Simulation summary

HSE06 on r2SCAN geometries predicts that an O atom (neighbours Ga at 1.83 Å (which has 3 O), Ga at 1.92 Å (5 O), Zn at 1.92 Å (4 O); 3.72 Å from the defect) at an O vacancy holding one H (charge 0; as H on metal; the missing O was bonded to 1 Ga and 2 Zn; nearest metals Zn at 1.9 Å, Ga at 1.9 Å, Zn at 2.2 Å, Ga at 2.8 Å and Zn at 2.9 Å) in amorphous InGaZnO4 (remark: a learned potential made the glass; the structure isn't a minimum in HSE06; this form is never the stable one in HSE06) has a s-projected atomic spin population (PAW sphere) of 0.004 electrons and a p contribution to the atom's net spin in its projector augmented-wave (PAW) sphere of 0.071 electrons.
r2SCAN gives an O atom (neighbours Ga at 1.87 Å (which has 4 O), Zn at 1.99 Å (4 O), In at 2.16 Å (6 O); 2.61 Å from the defect) at interstitial H (charge 0; as H on metal; nearest metals Zn at 1.7 Å, Zn at 2.8 Å, Ga at 2.9 Å, In at 3.2 Å and In at 3.3 Å) in amorphous In-Ga-Zn oxide (In:Ga:Zn = 2:1:2) (remark: a learned potential made the glass; the structure isn't a minimum in HSE06; this form is never the stable one in HSE06) a s-projected atomic spin population (PAW sphere) of 0.004 electrons and a p contribution to the atom's net spin in its projector augmented-wave (PAW) sphere of 0.073 electrons.